amorphous InGaZnO4 of low density (5.24 g/cm³), Ga atom (neighbours O at 1.80, 1.83, 1.87 and 1.87 Å; nearest metal Zn at 2.84 Å), defect-free, quenched sample 3
functional: r2SCAN ΔSCF
remark: not checked against measurements; a learned potential made the glass
Ga 2p BE shift vs. mean Ga BE of the defect-free film: -0.10 eV